Computed values

According to DFT-HSE06, the (0001) surface of PbSnTe2 (R-3m) (ending in half a plane of Pb over Te, from the bulk band edges) has a CBM depth below vacuum of 3.2 eV.
According to r²SCAN+rVV10, Ba2IrGe (R3m) has an E_exfol of 35.1 meV/Å², an exfoliation energy of 144 meV atom⁻¹, a monolayer density of states at the Fermi level of 1.10 per eV per atom, a monolayer work function of 2.72 eV and a monolayer total magnetic moment of 0.81 μB per formula unit.
At the DFT-HSE06 level, the aluminum-boron pair (Al_{Ga}–B_{Ga}) in wurtzite GaN (P63mc) (remark: shallow levels aren't counted) shows a highest charge state in which the defect is stable of 1 e and a lowest charge at which the defect is stable of 0 e.
According to r²SCAN+rVV10, a self-trapped electron in C6H12O2 (P-1) has a self-trapping energy of 0.90 eV, a trap level below the conduction band edge of 2.55 eV, an energy cost of the lattice distortion of 1.65 eV and a hopping barrier of 0.57 eV.